First-principles data

MACE-MPA-0 (machine-learned potential) gives the (001) surface of FeTi2S2Se2 (space group C2/m) (5.2 Å film) a surface energy σ of 0.98 J m-2. PBE gives a (010) slab of VSi (space group Amm2) (6.0 Å thick film) a surface energy σ of 2.08 J m-2. MACE-MPA-0 (machine-learned potential) gives a (11-20) slab of AlGaP2 (space group P3m1) (5.8 Å thick film) a surface energy σ of 0.73 J m-2. PET-MAD-S 1.6 (machine-learned potential) gives a (110) slab of chalcopyrite silver indium telluride (7.0 Å thick film) a surface energy σ of 0.28 J m-2. PBE gives a (110) slab of Ni3Pd2 (space group I4/mmm) (3.8 Å thick film) a surface energy σ of 1.78 J m-2. In experiments on TiO2 (brookite, Pbca), the mean surface energy is 1 J/m² (calorimetry). PET-OMat-S (machine-learned potential) predicts that the (010) surface of brookite TiO2 (space group Pbca) (9.3 Å film) has a surface energy σ of 0.79 J m-2. PET-OMat-S (machine-learned potential) predicts that a (100) slab of GeC3 (space group Imm2) (5.7 Å thick film) has a surface energy σ of 0.70 J m-2. CHGNet 0.3.0 (machine-learned potential) gives a (11-20) slab of AlGa2As3 (space group P3m1) (6.0 Å thick film) a surface energy σ of 0.34 J m-2. PET-OMAD-S (machine-learned potential) gives the (100) surface of Nb2AsP (space group Imm2) (5.0 Å film) a surface energy σ of 2.57 J m-2. PBEsol gives a (11-20) slab of PtSeTe (space group P3m1) (5.9 Å thick film) a surface energy σ of 0.86 J m-2. r2SCAN gives a (100) slab of AlGa4Sb5 (space group Imm2) (4.4 Å thick film) a surface energy σ of 0.48 J m-2. r2SCAN gives a (11-20) slab of NbZr3C4 (space group R-3m) (8.2 Å thick film) (remark: doubtful: it includes the strain energy of another functional's geometry) a surface energy σ of 3.31 J m-2.